Simulation summary

- InAlO₃ (P6₃/mmc): DFT-HSE06 heat of formation -2.36 eV per atom
- ZnAl₂SiN₄ (Pc): DFT-r2SCAN ρ 4.08 g/cm³, energy above the convex hull of competing phases 13 meV atom⁻¹, E_coh 5.35 eV per atom
- FeIr₃Al₂ (P-3m1): DFT-r2SCAN total magnetic moment per atom 0.74 Bohr magnetons per atom
- SrTiIrO₆ (P312): DFT-r2SCAN net magnetisation per magnetic atom with non-collinear spins allowed 0.00 Bohr magnetons
- Lu₂Zn₂O₅ (I-42d): DFT-r2SCAN total magnetic moment per atom 0.00 Bohr magnetons per atom
- Fe12O15(OH)6·H2O (C2): the RPA on the spins' coupling (on r2SCAN+U's orbitals) E_AFM − E_FM (RPA) -208 meV per magnetic atom
- AgCuFeAlTe4 (Pmm2), (011) surface: r2SCAN+rVV10 (remark: may be polar) surface energy 0.47 J/m^2
- LaIrCl (P-3m1): DFT-r2SCAN heat of formation -1.69 eV per atom
- LaCuSiTe₄ (Ama2): r2SCAN+rVV10 calculated minimum direct band gap 0.93 eV
- BaFe₆O₁₀ (F23): r2SCAN+U total magnetic moment per atom 0.00 Bohr magnetons per atom
- Hf₂VAu (P4/nmm): DFT-r2SCAN total magnetic moment per atom 0.00 Bohr magnetons per atom
- RuSF2 (P3121): r2SCAN+rVV10 total magnetic moment per atom 0.00 Bohr magnetons per atom
- MgTi₃V₉O₁₆ (R-3m): r2SCAN+U heat of formation -2.58 eV per atom
- ZrAu₂Al₂ (Pbcm): DFT-r2SCAN ρ 10.21 g/cm³, energy above the convex hull of competing phases 19 meV atom⁻¹, E_coh 4.52 eV per atom, density of states at the Fermi energy 0.48 per eV per atom
- ZnGaPO (P2₁): r2SCAN+rVV10 heat of formation -1.05 eV per atom
- Zn2RhO4 (Imma): DFT-r2SCAN calculated band-gap energy 0.00 eV